{"compound": "cubic Hg3Te2Br2", "space_group": "I213", "method": "HSE06 hybrid DFT", "theoretical minimum vertical gap between the valence and conduction bands [eV]": 2.66, "experiment": "band gap 2.7 eV (cubic)"}